First-principles data

isolated Al atom on substrate-free 1H-WSe2 single layer with a through-thickness Se divacancy, one Se atom missing from each face at the same lateral site, at the top of the penetration barrier
functional: r2SCAN+rVV10
vertical distance from the sheet midplane: 1.13 angstrom
QB(Al): 1.46 e
Hirshfeld spin population of Al, N↑ − N↓: 0.09 Bohr magnetons
M_tot: 1 Bohr magnetons
shortest aluminum–tungsten distance: 2.44 angstrom
energy required to deform the sheet: 4.02 eV

Cd adatom on free-standing graphene with a hexavacancy (one six-membered ring missing) whose 6 rim atoms are replaced by N, as adsorbed
functional: r2SCAN+rVV10
remark: this method missed its lab check
vertical distance from the sheet midplane: 0.00 angstrom

single Re atom on freestanding monolayer 1H-MoS2 with one Mo and its six coordinating S atoms removed, at the top of the penetration barrier
functional: r2SCAN+rVV10
vertical distance from the sheet midplane: 0.16 angstrom
QB(Re): -0.04 e
Hirshfeld spin population of Re, N↑ − N↓: 0.64 Bohr magnetons
M_tot: 1 Bohr magnetons
shortest rhenium–sulfur distance: 2.24 angstrom
shortest rhenium–molybdenum distance: 2.52 angstrom

lone Re atom on a substrate-free pristine 1T-PtSe2 single layer, in the ground-state configuration
functional: r2SCAN+rVV10
vertical distance from the sheet midplane: 0.38 angstrom
QB(Re): 1.05 e
Hirshfeld spin population of Re, N↑ − N↓: 1.71 Bohr magnetons
M_tot: 3 Bohr magnetons
shortest rhenium–selenium distance: 2.40 angstrom
shortest rhenium–platinum distance: 2.46 angstrom

one Na atom on free-standing graphene with a divacancy whose 4 rim atoms are replaced by N, at the transition state for passing through
functional: r2SCAN+rVV10
vertical distance from the sheet midplane: 0.00 angstrom
QB(Na): 0.84 e
shortest sodium–nitrogen distance: 2.04 angstrom
energy required to deform the sheet: 0.50 eV

one Zn atom on a free-standing h-BN monolayer with a four-atom vacancy (one B atom plus its three nearest neighbors removed), as adsorbed
functional: r2SCAN+rVV10
remark: this method missed its lab check
vertical distance from the sheet midplane: 2.45 angstrom

lone Au atom on a substrate-free pristine 1T-PtS2 single layer, as adsorbed
functional: r2SCAN+rVV10
remark: this method missed its lab check
vertical distance from the sheet midplane: 2.90 angstrom

one Au atom on free-standing pristine graphene, at 6% biaxial tension, at the transition state for passing through
functional: r2SCAN+rVV10
vertical distance from the sheet midplane: 0.04 angstrom
QB(Au): 0.59 e
shortest gold–carbon distance: 1.96 angstrom
energy required to deform the sheet: 12.24 eV

single Ta atom on defective monolayer h-BN (free-standing, single B vacancy), at the top of the penetration barrier
functional: r2SCAN+rVV10
vertical distance from the sheet midplane: 0.49 angstrom
QB(Ta): 1.56 e
Hirshfeld spin population of Ta, N↑ − N↓: 0.01 Bohr magnetons
M_tot: 0 Bohr magnetons
shortest tantalum–nitrogen distance: 1.88 angstrom
shortest tantalum–boron distance: 2.65 angstrom

isolated Ru atom on substrate-free 1H-MoSe2 single layer with a through-thickness Se divacancy, one Se atom missing from each face at the same lateral site, at the top of the penetration barrier
functional: r2SCAN+rVV10
vertical distance from the sheet midplane: 0.00 angstrom
QB(Ru): -0.35 e
Hirshfeld spin population of Ru, N↑ − N↓: 1.05 Bohr magnetons
M_tot: 2 Bohr magnetons
shortest ruthenium–molybdenum distance: 2.27 angstrom
energy required to deform the sheet: 3.17 eV

one W atom on free-standing monolayer 1H-MoS2 with O in place of both S atoms of one column, at the transition state for passing through
functional: r2SCAN+rVV10
vertical distance from the sheet midplane: 0.94 angstrom
QB(W): 1.55 e
Hirshfeld spin population of W, N↑ − N↓: 0.00 Bohr magnetons
M_tot: 0 Bohr magnetons
shortest tungsten–oxygen distance: 1.88 angstrom
shortest tungsten–sulfur distance: 2.38 angstrom

single Na atom on free-standing ML 1T-HfS2 with a top-bottom S vacancy pair at the shortest possible separation, at the top of the penetration barrier
functional: r2SCAN+rVV10
vertical distance from the sheet midplane: 1.81 angstrom
QB(Na): 0.88 e
shortest sodium–sulfur distance: 2.78 angstrom
shortest sodium–hafnium distance: 3.40 angstrom
energy required to deform the sheet: 2.32 eV